Calculated properties

HSE06+D3(BJ) predicts that a chlorine substitutional on selenium (6-fold site) in Sb2SeTe2 in P-1, No. 2 (1 in 6) (remark: doubtful: it includes the strain energy of another functional's geometry) has a substitution energy of 0.08 eV. GGA-PBEsol predicts that a (11-20) slab of potassium iridium selenide KIrSe2 in R-3m, No. 166 (9.7 Å film) has a surface energy of 0.85 J/m². r²SCAN predicts that a barium substitutional on strontium in K2NiF4-type Sr2TiO4 (1 in 10) has a lattice constant a of 3.900 Å, a lattice constant c of 12.67 Å, a mean distance from the doped site to its 9 nearest neighbours of 2.755 Å and a change in volume per atom of 1.270 %. r²SCAN+D3(BJ)-ATM gives Cl substituting for C (site 2 of 5) in SiC in P3m1 (1 in 20) (remark: doubtful) a net spin moment of the cell of 0.125 μB and a largest spin moment on one atom of 0.002 μB. GGA-PBEsol gives an intermetallic MnFe5Ni6(100) slab in C2/m, No. 12 (18.2 Å film) a net moment of 1.60 μB per atom. GGA-PBEsol predicts that Pd substituting for Ru in Nb2RuCo3 in P63/mmc (1 in 6) has a density of states within about 0.4 eV of the Fermi level of 1.318 states/eV per atom, a spin polarisation near the Fermi level of -2.53 %, a net spin moment of the cell of 4.066 μB and a largest spin moment on one atom of 0.229 μB. HSE gives Cu2CdGeSTe3 in Cm, No. 8 a volume of 26.5 Å³ per atom. GGA-PBEsol gives intermetallic La3Pt7Ag2 in C2/m, No. 12 a density of states within about 0.4 eV of the Fermi level of 0.561 states/eV per atom.